BaSrTi₂O₆(110) (I4mm) [perovskite (100)] on a ZrO₂(001) (P4₂/nmc) substrate; r2SCAN+rVV10 with HSE06 band edges; hole barrier from the film into the substrate: 0.987 eV; electron barrier from the substrate into the film: -1.40 eV
PtS2 on SnS2; r2SCAN+rVV10 with HSE06 band edges (remark: this method failed a lab check: barrier for holes); hole barrier from the bottom layer into the top layer: -0.504 eV